First-principles data

1. WZrS2Se2 in P3m1: HSE12s DOS within ~0.2 eV of E_F 0.203 states/eV per atom
2. Ti4TaWAl6 in C2/m, No. 12: HSE DOS within ~0.4 eV of E_F 0.496 states/eV per atom
3. Au4In7Sb in P-43m: r²SCAN (remark: doubtful) DOS within ~0.4 eV of E_F 0.287 states/eV per atom
4. LaSn2 in I41/amd: r²SCAN E_f -0.6 eV atom⁻¹